Calculated properties

Formula & Space group & Case & Theory & Remark & Result \\
\hline
MgF$_2$(110) slab & - & ligand transfer F* + AlCl(CH3)2 → CH3* + AlFCl(CH3), which hands CH3 to a top Mg atom (originally bonded to 5 F), 1.58 nm² cell & HSE06-D3(BJ)//r2SCAN+rVV10 & not checked against measurements; the product has a lower form & reaction energy (from the separated reactants to the separated products) 2.00 eV; desorption energy of the gaseous product 2.68 eV \\
amorphous phase of In-Ga-Zn-O with 1:2:1 cation stoichiometry & - & Zn atom (neighbours O at 1.97, 1.99 and 2.08 Å; H at 1.60 Å; nearest metal Zn at 2.88 Å; 1.6 Å from the defect) at an O vacancy holding one H (charge -1; as H on metal; the missing O was bonded to 1 In and 2 Zn; nearest metals Zn at 1.7 Å, Zn at 1.9 Å, In at 2.3 Å, Ga at 3.3 Å and Ga at 3.7 Å) & HSE06 ΔSCF on r2SCAN geometries & not checked against measurements; a learned potential made the glass; metals trap two of the electrons, and in HSE06 such forms are almost never as stable as charge +1; without the cell's charged background, about 0.2 eV higher per unit of positive charge & core-level Zn 2p binding-energy shift (relative to its element's mean in the defect-free film) 0.37 eV \\
substitutional iron (Fe_Ga) near the interface in an amorphous Al$_2$O$_3$-on-InGa$_3$Zn$_2$O$_8$ stack, both layers amorphous & - & 0.4 Å into the amorphous InGa3Zn2O8 from interface 1, at a site bonded to 4 O & hybrid DFT (HSE06) & one site in one model & net spin moment (charge state +3) 2 μB; length of the Fe atom's shortest bond, to O (charge state +3) 1.576 Å; intrinsic atomic orbital (IAO) charge of the Fe atom (charge state +3) 1.64 e; largest Hirshfeld spin of one atom, on Fe (charge state +3) 1.38 μB \\
decomposition of SiI$_2$N(C(CH$_3$)(NCH(CH$_3$)$_2$))(CH(CH$_3$)$_2$)* into SiIN(C(CH$_3$)(NCH(CH$_3$)$_2$))(CH(CH$_3$)$_2$)* and I* on the Ni/Si termination of NiSi(010) (b < a < c axis convention) & - & - & r2SCAN+rVV10//rev-vdW-DF2 & not checked against measurements & reaction energy (each species adsorbed separately) -0.77 eV \\
hydroxylated (-111)-oriented monoclinic HfO$_2$ surface with 2.3 × 10¹⁴ terminal and 2.3 × 10¹⁴ bridging OH per cm² & - & band of the rock of CH3 bonded to Si (mixed with the antisymmetric Si-C stretch of CH3 bonded to Si; the lower in wavenumber of 2 such; 2 modes per cell) at the reacting site after the step O-H* + SiMe3(NMe2) → O-SiMe3* + HNMe2, 1.3 nm² cell & r2SCAN+rVV10 & not checked against measurements; the product may have lower forms & infrared intensity (per cell, field normal to the surface) 0.3 km/mol \\
Al$_2$O$_3$/SiO$_2$ gate stack on Si(001) & - & Si dangling bond (backed by three Si) (charge -1; 0.2 Å into the Si from the Si/SiO2 interface at the channel's upper face; nearest its centre are Si at 0.0 Å, Si at 2.4 Å and Si at 2.4 Å) in a stack & PBEsol on HSE06 geometries & atoms' shifts narrowly missed their lab check; one small model of the interface & initial-state Si 2p binding-energy shift caused by the defect (one atom 0.0 Å from the defect's centre) -1.06 eV; initial-state Si 2p binding-energy shift caused by the defect (mean over 2 atoms 2.4 Å from the defect's centre) -0.46 eV; initial-state Si 2p binding-energy shift caused by the defect (one atom 2.5 Å from the defect's centre) -0.58 eV; initial-state O 1s binding-energy shift caused by the defect (one atom 3.5 Å from the defect's centre) -0.49 eV; initial-state Si 2p binding-energy shift caused by the defect (one atom 3.7 Å from the defect's centre) -0.42 eV; initial-state Si 2p binding-energy shift caused by the defect (one atom 3.8 Å from the defect's centre) -0.40 eV \\
single C-for-Ta substitution 0.9 Å deep in the N-terminated ε-TaN(10-11) slab & - & C relaxes off the site & rev-vdW-DF2 & a host atom moved far off its site & distance from C to the nearest Ta 2.07 Å \\
Cu & Fm-3m & free-standing 1.14 nm thick (110) film, 9 atomic layers, with 5.5 Cl atoms/nm² adsorbed in an ordered layer on the top face, 300 K, current along [1-10] & DFT (r2SCAN) & not checked against measurements & ballistic conductance per width (Fermi level shifted by -0.2 eV) 11.3 G₀/nm; ballistic conductance per width (Fermi level shifted by -0.1 eV) 12.7 G₀/nm; ballistic conductance per width (Fermi level shifted by +0.1 eV) 12.4 G₀/nm; ballistic conductance per width (Fermi level shifted by +0.2 eV) 11.3 G₀/nm \\
corundum (alumina) & - & Na substituting for Al (Na$_\text{Al}$), charge -1, spin 1/2, about C1 symmetry, nucleus: Na with 6 O at 2.04 to 2.25 Å, part of the defect, 2.1 Å from the atom with the most spin & hybrid DFT (HSE06) & - & quadrupole coupling eQVzz/h of ²³Na 5.90 MHz; field-gradient asymmetry η 0.47; net spin on the atom (in its Voronoi cell) 0.013 electrons; net s spin on the atom (in its PAW sphere) 0.001 electrons; net p spin on the atom (in its PAW sphere) 0.005 electrons \\
ruthenium monosilicide (RuSi) & Pm-3m, cubic & W substituting for Ru (W$_\text{Ru}$) & DFT (r2SCAN) & not checked against measurements; may not be converged with the cell's size & solution energy (against bulk W and bulk Ru) 1.52 eV \\
otherwise passivated Si(001)-(2×1):H surface & - & reaction Ge2H5* + H* → GeH2* + GeH4(g) (elimination from an adsorbed fragment; the group's GeH3 leaves with the other site's H, and its Ge atom bonds to that site) at the two atoms of one dimer (Ge-Ge2H5 and Ge-H), 2.36 nm² cell & r2SCAN+rVV10 & - & zero-point correction to the activation barrier -0.09 eV \\
Al3Sc & Pm-3m & L12 structure, under a constant hydrostatic pressure of 8 GPa, in tension along [100], other stresses relaxed, stress and strain counted from the hydrostatic state & DFT (r2SCAN) & past the first instability in r2SCAN & strain enthalpy (at 32.5% tensile strain) 594.1 meV/atom; strain enthalpy (at 35% tensile strain) 653.9 meV/atom; strain enthalpy (at 37.5% tensile strain) 713.0 meV/atom; strain enthalpy (at 40% tensile strain) 771.8 meV/atom; strain enthalpy (at 42.5% tensile strain) 830.2 meV/atom; strain enthalpy (at 45% tensile strain) 888.6 meV/atom \\
gaseous ScCl3(NMe3) & - & name: trichloro(trimethylamine)scandium & binary-encounter-Bethe (BEB) theory on Hartree-Fock orbitals with an ωB97M-V threshold & not checked against measurements & total electron-impact ionization cross section at 12 eV 0.153 Å²; total electron-impact ionization cross section at 15 eV 2.41 Å²; total electron-impact ionization cross section at 20 eV 7.35 Å²; total electron-impact ionization cross section at 30 eV 14.5 Å²; total electron-impact ionization cross section at 50 eV 20.5 Å²; total electron-impact ionization cross section at 70 eV 21.8 Å² \\
amorphous phase of In-Ga-Zn-O with 5:1:6 cation stoichiometry & - & O atom (bonded to 4 Zn at 1.88 to 2.26 Å), defect-free, quenched sample 5 & DFT (r2SCAN) & such values missed their lab check; a learned potential made the glass & quadrupole coupling C_Q of ¹⁷O 2.41 MHz; field-gradient asymmetry η 0.28 \\
reaction Al(N(CH3)2)(acac)* → Al(acac)* + N(CH3)2* on Al/Cu-terminated η2-CuAl(001) (axes b < c < a) & - & acac: acetylacetonate & r2SCAN+rVV10//rev-vdW-DF2 & the same calculation in rev-vdW-DF2 missed its lab check; the saddle has no imaginary mode on a rigid slab & activation barrier from the adsorbed reactant 1.48 eV \\
the aqueous conversion of [Hf(C6H4NO2)(OH)5]²⁻ (pentagonal bipyramidal, singlet, ligand bound by 1 carboxyl O and 1 ring N) to [Hf(C6H4NO2)(OH)5]²⁻ (octahedral, singlet, ligand bound by 1 carboxyl O) & - & ligand, in any protonation state: picolinate & ωB97M-V/SMD//B3LYP-D4 with 12 explicit outer waters and a learned potential's vibrations & not checked against measurements; unsure by about 10 kJ/mol & standard Gibbs energy change at 25 °C 12.0 kJ/mol \\
divanadium nitride (V$_2$N) & P-31m, trigonal & Mn substituting for vanadium (Mn$_\text{V}$), rich limits set by the pure elements or spontaneous vacancies, ignoring other compounds & RPBE on r2SCAN geometries & not checked against measurements & solution energy (V-rich, Mn from bulk Mn) 1.16 eV; solution energy (N-rich, Mn from bulk Mn) -0.12 eV \\
amorphous In-Ga-O with In:Ga = 1:5 & - & O atom (bonded to 1 In and 2 Ga; 3.82 Å from the defect) at interstitial H (charge +1; as a hydroxyl; nearest metals Ga at 2.5 Å, In at 2.6 Å, Ga at 2.6 Å, In at 2.6 Å and Ga at 2.7 Å) & DFT (r2SCAN) & not checked against measurements; a learned potential made the glass; without the cell's charged background, about 0.2 eV higher per unit of positive charge; with the core hole its sign may differ & initial-state O 1s binding-energy shift (relative to its element's mean in the defect-free film) -0.06 eV; initial-state O 1s binding-energy shift (relative to the same atom without the defect) 0.03 eV \\
aqueous-phase scission of the silicon–oxygen bond in Si(OH)F$_2$-OSiH$_3$ (a molecular model for SiO$_2$) by H$_3$PO$_4$ & - & 6 further explicit waters, etchant at 1 mol/L, associative path & LC-ωPBE-D3(BJ)/SMD//B3LYP-D4 & this method missed its lab check; in ωB97M-V/SMD it lies below a neighboring minimum, so is no barrier from that side & Gibbs energy of the second transition state relative to the separated reactants (H transfer, 25 °C) 46.8 kJ/mol; Gibbs energy of the third transition state relative to the separated reactants (Si-O breaks, 25 °C) 53.6 kJ/mol \\
aqueous conversion of [Ni(C3H4N2)2(OH)(H2O)3]⁺ (octahedral, triplet, ligand bound by 2 ring N, protonated at ring N ×2) to [Ni(C3H3N2)(C3H4N2)(H2O)4]⁺ (octahedral, triplet, ligand bound by 2 ring N, protonated at ring N) & - & balanced by liquid water; ligand, in any protonation state: pyrazole & ωB97M-V/SMD//B3LYP-D4 with no outer waters & not checked against measurements & standard Gibbs energy change at 25 °C -2.9 kJ/mol \\
Ir in place of one Al atom 2.2 Å below the Al/Rh-terminated RhAl(110) surface & - & - & r2SCAN+rVV10 on rescaled rev-vdW-DF2 geometries & the same calculation in rev-vdW-DF2 missed its lab check on pure metals & substitution energy (Ir taken from solid Ir, Al returned to solid Al) 3.73 eV; segregation energy (from the like site 4.3 Å deep, negative if this site is favored) -0.24 eV \\
beta-silicon nitride & - & interstitial Ir atom (Ir$_\text{i}$), charge 0, spin 1/2, about C1 symmetry, nucleus: Si with 4 N at 1.73 to 1.75 Å, 3.18 Å from the atom with the most spin & PBEsol on HSE06 geometries & the isotropic part lacks core polarization & isotropic ²⁹Si hyperfine coupling a 1.66 MHz; axial ²⁹Si hyperfine coupling b (A∥ = a + 2b) -0.43 MHz \\
planar-constrained hexagonal h-AlN with 8.33% of the cations replaced by Ga and 8.33% by Gd & - & stress-free, one quasi-random Al40Ga4Gd4N48 cell & DFT (PBEsol) & not checked against measurements & lattice constant a 3.370 Å; lattice constant c 4.287 Å \\
monoclinic zirconia & - & C substituting for O (C$_\text{O}$), on the O site with 3 Zr neighbours at a mean 2.09 Å, net spin 1 μB at charge +5 and 0 μB at charge +4, in a metastable form at charge +4 & DFT (r2SCAN) & it has rearranged away from the named sites; one charge is never the lowest (negative U); the host also self-traps holes; such barriers missed their lab check, and real ones can be far lower & classical capture barrier from the configuration-coordinate curves (hole capture at charge +4) 0.01 eV; Marcus capture barrier (hole capture at charge +4) 0.02 eV \\
reaction Ni(CH2CHCH2)(Cp)* → Ni(Cp)* + CH2CHCH2* on Si-terminated NiSi2(111) precovered with 5.2 CH3 per nm² & - & 1.15 nm² cell & harmonic transition-state theory on RPBE//rev-vdW-DF2 & DFT didn't follow the whole path; may be too fast, as any rise to the separated fragments isn't counted; the reactant is unbound in this method, so this means little & log10 of the forward rate constant in s⁻¹ (200 °C) 10.9; log10 of the forward rate constant in s⁻¹ (300 °C) 11.5; log10 of the forward rate constant in s⁻¹ (400 °C) 11.9 \\
clean In$_2$O$_3$(111) (bixbyite, space group Ia-3) & - & C atom (bonded to H, 2 C and Hf; one of 5 alike) of intact adsorbed HfCp(NMe2)3, coverage 0.56 per nm² & r2SCAN ΔSCF on r2SCAN+rVV10 geometries & its lab check passed, but had no case like this; at best metastable, as a reacted form is lower & core-level C 1s binding energy (from the vacuum level of the adsorbate-free surface, calibrated to one measured line) 289.98 eV \\
Si–O bond-breaking reaction of SiF$_3$-OSn(OH)$_3$ (a molecular model of tin silicate) with HF and H$_3$O⁺ acting together in water & - & 3 further explicit waters, etchant at 1 mol/L, its parts already together, associative path & r2SCAN-D4/SMD//B3LYP-D4 & this method missed its lab check; includes the metal's uptake of water; the metal may hold too few waters; forms with a further bridge, which can be much lower, were left out & Gibbs energy of the third intermediate relative to the separated reactants (adduct, 25 °C) -71.7 kJ/mol; Gibbs energy of the fourth transition state relative to the separated reactants (Si-O breaks and H transfer, 25 °C) -41.1 kJ/mol; Gibbs energy of the product complex relative to the separated reactants (25 °C) -55.1 kJ/mol \\
Ag_i in amorphous Zr$_2$Al$_2$O$_7$ & - & charge 0, mean over cells' lowest sites & DFT (r2SCAN) & this method missed its lab check; a learned potential made the glass; charge or spin leaves the guest in some cells & distance from Ag to its nearest atom 2.31 Å \\
slab model of the orthorhombic Pbcn Hf$_{0.5}$Zr$_{0.5}$O$_2$ (100) surface (free-standing, 6 cation layers) & - & indexed on a 4.9 × 5.7 × 5.2 Å cell, Hf and Zr in alternate planes, bare & PBEsol on r2SCAN+rVV10 geometries & not checked against measurements; it may have no barrier to the lower form; only metastable & surface energy (mean of both faces) 1.86 J/m2; energy relative to the bulk monoclinic (P21/c) phase 719.6 meV per cation; magnitude of the difference between its faces' vacuum levels 0.00 eV \\
hydroxylated α-cristobalite SiO$_2$(101) (single silanols, 4.9 OH/nm²) & - & band of the O-H stretch of hydrogen-bonded OH bonded to Si (mixed with the O-H stretch of weakly hydrogen-bonded OH bonded to Hf and Si; one mode per cell) at the reacting site after the step O-HfCl3* + Me2NNH2 → O-HfCl2(NHNMe2)* + HCl (earlier: HfCl4 binds at O-H and loses Cl as HCl), 1.6 nm² cell & DFT (PBEsol) & the product may have lower forms & mean length of the stretching bonds 0.986 Å \\
NH$_3$* dissociation into NH$_2$* + H* on the Ir(211) surface at an acac coverage of 1.6 nm⁻² & - & 1.82 nm² cell, acac: acetylacetonate & r2SCAN+rVV10//rev-vdW-DF2 & not checked against measurements; the layer rearranges into a lower form than its reference; the layer has a lower arrangement that the search missed; the search may have missed a lower arrangement of the layer & reaction energy (each species adsorbed separately) -0.53 eV \\
planar-constrained hexagonal h-Al$_{0.67}$Sc$_{0.33}$N with 2.08% of the cations replaced by Mg and 2.08% by Si & - & stress-free, one quasi-random Al30Sc16SiMgN48 cell & r2SCAN+rVV10 & - & effective coordination number of Si 4.4; mean bond length of Si 1.861 Å; effective coordination number of N 4.6; mean bond length of N 2.012 Å \\